First-principles data

r2SCAN+rVV10//rev-vdW-DF2 predicts that the reaction Cu(cod)* + O* → Cu* + cyclo[CH(O)CH2CH2CHCHCH2CH2CH]* on Cu(111) (cod: 1,5-cyclooctadiene) (remark: the same calculation in rev-vdW-DF2 missed its lab check; the saddle is only one stage's, and another may be higher; the barrier may be too low, as DFT didn't follow the whole path; DFT didn't follow the whole path) has a transition-state energy relative to the separately adsorbed reactants of 1.34 eV.